Calculated properties

alpha-Al2O3 was studied in r²SCAN, where its separation between the aluminum atom and each of its 3 nearest oxygen atoms equals 1.85 Å, its Al–O bond-stretching stiffness for each of the 3 O atoms closest to Al equals 6.7 eV/Å², its interatomic distance r between Al and its 4th–6th closest O atoms equals 1.97 Å and its bond-stretching force constant k between Al and its 4th through 6th closest O atoms equals 1.5 eV/Å².
Within HSE06-D3(BJ)//r2SCAN+rVV10 with a ωB97M-V cluster correction, the reaction O-H* + SiH3(NSi2H6) → O-SiH2(NSi2H6)* + H2 (first ligand exchange) on α-cristobalite SiO2(101) surface with 4.9 single silanol groups/nm² (1.63 nm² cell) (remark: r2SCAN+rVV10 missed its lab check on barriers; includes a rearrangement after desorption) is found to have an overall activation energy (maximum energy increase from any state to any later state, including desorption) of 1.55 eV.
Within B2GP-PLYP-D3(BJ)//ωB97X-D3(BJ), the gas-phase dissociative ionization e⁻ + HfOBr2 → HfOBr + Br⁺ + 2 e⁻ (remark: not checked against measurements) is found to have an E_th (thermochemical, 0 K) of 16.01 eV.
Within r²SCAN, the recoil ejection of SiCl from the surface of Si(100)-(2×1), with one H on each dimer atom, then modified (H replaced by Cl: 3.4 per nm²) (kick along the outward normal to the group SiCl as a whole, which has 3 Si-Si bonds to the surface and whose Si lies 1.96 Å below the highest atom, 1.18 nm² cell at 0 K) (remark: this method missed its lab check on differences between elements' cohesive energies) is found to have an E_removal (neutral SiCl to infinite separation, unrelaxed) of 6.29 eV.
Ta substituting for Al at the (111) antiphase boundary in Al3Sc (Pm-3m) (with a shift of 1/2[1-10]) was studied in RPBE on rescaled r2SCAN geometries (VASP) (remark: not checked against measurements), where its E_seg at the site nearest the fault plane, negative for binding equals -0.155 eV and its segregation energy at the lowest-energy site near the fault (negative = bound) equals -1.210 eV.
Within transition-state theory on rev-vdW-DF2//r2SCAN+rVV10, the reaction Ru(tmm)(CO)3 → Ru(tmm)(CO)2* + CO (Ru(tmm)(CO)3 = tricarbonyl(trimethylenemethane)ruthenium) at a full inhibitor layer of bis(dimethylamino)dimethylsilane (bound by SiMe2(NMe2)2 + H* → SiC4H12N* + C2H7N; 3.1 per nm²), less one molecule per cell, on amorphous Ta2O5 surface bearing 4.7 OH groups per nm² (1.27 nm² cell, gas at 10 Pa) (remark: not checked against measurements; one patch of a glass that a learned potential made; other bonds change too; the slab has a lower form; with estimated vibrations) is found to have a log₁₀ of the net reaction rate per surface site (s⁻¹) at 150 °C, side reactions ignored of -18.9, a log₁₀ of the net reaction rate per surface site (s⁻¹) at 250 °C, side reactions ignored of -15.5 and a log₁₀ of the net reaction rate per surface site (s⁻¹) at 350 °C, side reactions ignored of -13.1.
Within GGA-PBEsol, the asymmetric 44.4° grain boundary (1 -11 5)/(-1 -1 1) (Σ21) in CsCl-type RuAl (remark: not checked against measurements) is found to have a grain-boundary energy γ_GB of 1.8 J/m^2.
Within PBEsol on r2SCAN+rVV10 geometries, SrTiO3 perovskite ((001) film at 0% biaxial strain, space group Cc, pseudocubic axes a ≤ b) (remark: not checked against measurements; its symmetry isn't settled) is found to have a site-averaged aa component of the Sr Born effective charge tensor of 2.54 e, a mean Born effective charge Z*_bb of Sr of 2.54 e, an average Born effective charge of Sr along the c axis of 2.55 e, a site-averaged aa component of the Ti Born effective charge tensor of 7.12 e, a mean Born effective charge Z*_bb of Ti of 7.12 e and an average Born effective charge of Ti along the c axis of 7.14 e.
the loss of H⁻ from RhH(PF3)2 on gas-phase electron attachment to leave neutral Rh(PF3)2 was studied in B2GP-PLYP-D3(BJ)//ωB97X-D3(BJ) (remark: not checked against measurements), where its E_th (thermochemical, 0 K) equals 2.22 eV.
oxygen interstitial (O_i) in amorphous InGaZnO4 (at a site where it rests at charge 0 as a peroxide ion, with O bonded to Ga at 1.91 Å, Ga at 2.08 Å, and O bonded to Zn at 2.00 Å, In at 2.17 Å, Fermi level at the conduction band minimum, against ½O2) was studied in HISS (remark: a learned potential made the glass; not checked against measurements, and a related check on crystals missed; one site in one model), where its E_f (q = 0) equals 1.12 eV.
An O atom (bonded to 1 In and 2 Ga; 2.78 Å from the defect) at interstitial H (charge -1; as H on metal; nearest metals Zn at 1.8 Å, In at 1.9 Å, Zn at 2.8 Å, Ga at 3.0 Å and Zn at 3.2 Å) in amorphous oxide with a metal composition of In:Ga:Zn = 1:2:1 was studied in r²SCAN (remark: not checked against measurements; a learned potential made the glass; usually not the lowest form at this charge; includes a lasting rearrangement of the glass; without the cell's charged background, about 0.2 eV higher per unit of positive charge; with the core hole its sign may differ), where its initial-state oxygen 1s core-electron binding energy minus its mean value in the film without defects equals -0.20 eV and its initial-state ΔBE(O 1s) vs. the same atom without the defect equals -0.37 eV.
gaseous MoH(CO)2⁺ (triplet, cation of: dicarbonylhydridomolybdenum) was studied in B2GP-PLYP-D3(BJ)//ωB97X-D3(BJ) (remark: a ground state's spin is unsure), where its E_elec(S = 2) − E_elec(S = 1) equals 0.14 eV.